DFT results

Calculations on CuSc2Mg (P4/mmm, no. 123) with DFT (PBEsol) yield a resistivity at 300 K of 39.8 μΩ cm.
With DFT (r2SCAN), we obtain for Ba2Al7Sn (P-4m2) a resistivity at 300 K of 19.5 μΩ cm.
Calculations on TaNi4Al5 (P4/mmm) with DFT (r2SCAN) yield a resistivity at 300 K of 12.6 μΩ cm.
With DFT (PBEsol), we obtain for AlY (Pm-3m, no. 221) a resistivity at 300 K of 20.8 μΩ cm.
Calculations on W2VC2N (Amm2, no. 38) with DFT (PBEsol) yield a resistivity at 300 K of 16.9 μΩ cm.
With DFT (PBEsol), we obtain for Ta2NbPt (Fm-3m) a resistivity at 300 K of 37.4 μΩ cm.
With DFT (r2SCAN), we obtain for InNb6Mo (Pm-3, no. 200) a resistivity at 300 K of 55.9 μΩ cm.
Calculations on Ga3Y (Pm-3m, no. 221) with DFT (PBEsol) yield a resistivity at 300 K of 14.7 μΩ cm.
With DFT (r2SCAN), we obtain for Ga2Ni2ScLa (P-3m1, no. 164) a resistivity at 300 K of 76.7 μΩ cm.
With DFT (PBEsol), we obtain for tetragonal GeP (I4mm) a resistivity at 300 K of 5.5 μΩ cm.
With DFT (r2SCAN), we obtain for Al2PtCo (Pmc21, no. 26) a resistivity at 300 K of 20.1 μΩ cm.
With DFT (r2SCAN), we obtain for copper disulfide (CuS2) (Pnnm, no. 58) a resistivity at 300 K of 21.3 μΩ cm.